Q: What does r2SCAN+SOC give for a (111)-oriented NbRh₃ surface (Pm3̄m, #221) (6.7 Å film)?
A: The E_vac − EF is 5.0 eV.

Task: estimate the HISS result for a (100)-oriented Ca₂AlF₈ surface (C2/m, #12) (13.1 Å film).
Answer: E_vac − EF 9.4 eV

Q: What does DFT-r2SCAN give for a (112̄0)-oriented β-Nb₂C surface (5.4 Å film)?
A: The E_vac − EF is 3.3 eV.

Q: What does DFT-r2SCAN give for the (100) surface of MgLa2Y (C2/m) (7.8 Å film)?
A: The E_vac − EF is 3.1 eV.

Task: estimate the SOGGA result for a (110) film of YAlSi (about 7 Å thick (on the ordered crystal's own axes), with In for the outermost Al).
Answer: E_vac − EF 4.0 eV

Task: estimate the r2SCAN+D3(BJ) result for a (010)-oriented MgPd₆Zn₅ surface (Cmmm, #65) (18.4 Å film).
Answer: E_vac − EF 4.4 eV

Task: estimate the PBEsol+SOC result for a (101)-oriented U₂SbN₂ surface (I4/mmm, #139) (10.9 Å film).
Answer: E_vac − EF 2.5 eV

Task: estimate the HISS result for a (110)-oriented Ti₅Ni₃ surface (P4/mmm, #123) (4.2 Å film).
Answer: E_vac − EF 4.0 eV

Q: What does DFT-r2SCAN give for a (110)-oriented HfTa₄C₅ surface (I4/m, #87) (10.0 Å film)?
A: The E_vac − EF is 3.8 eV.

Task: estimate the vdW-DF3-opt1 result for a (110)-oriented TiPdNiAl surface (F4̄3m, #216) (12.8 Å film).
Answer: E_vac − EF 4.5 eV

Q: What does r2SCAN+rVV10 give for a (101̄1)-oriented W₄Ni₉ surface (R3̄m, #166) (11.8 Å film)?
A: The E_vac − EF is 4.8 eV.

Q: What does rMS-RPBEl give for a (010) film of PtPd4Bi (about 8 Å thick (on the ordered crystal's own axes))?
A: The E_vac − EF is 4.5 eV.